Computed values

[vdW-DF-C09] CaLaIrCu [P3m1]: formation energy from the elements = -0.29 eV atom⁻¹
[r2SCAN] Ni2CuIn [Fm-3m]: formation energy from the elements = -0.04 eV atom⁻¹
[PBEsol] In2Al5P3As4 [R3m]: formation energy from the elements = -0.38 eV atom⁻¹
[MS2] YIrGa5 [P4/mmm]: formation energy from the elements = -0.60 eV atom⁻¹
[r²SCAN+D3(BJ)] BaCdSnO4 [Pmc21] (remark: doubtful: it includes the strain energy of another functional's geometry): formation energy from the elements = -2.02 eV atom⁻¹
[LDA] CaAuSi [Pmma] (remark: doubtful: it includes the strain energy of another functional's geometry): formation energy from the elements = -0.62 eV atom⁻¹
[MS0] B4P2BiSb [P-4m2]: formation energy from the elements = 0.20 eV atom⁻¹
[MACE-MPA-0 (machine-learned potential)] Pb2GeSiO8 [C2/m]: formation energy from the elements = -1.50 eV atom⁻¹
[r²SCAN+D4] InGa3Sb3As [Cm] (remark: doubtful: it includes the strain energy of another functional's geometry): formation energy from the elements = -0.22 eV atom⁻¹
[optB86b-vdW] NbRuSi2 [P4/nmm] (remark: doubtful: it includes the strain energy of another functional's geometry): formation energy from the elements = -0.36 eV atom⁻¹
[LDA] Li2TlBiBr6 [R-3]: formation energy from the elements = -1.32 eV atom⁻¹
[AM05] TiPtAg [P4/nmm]: formation energy from the elements = -0.53 eV atom⁻¹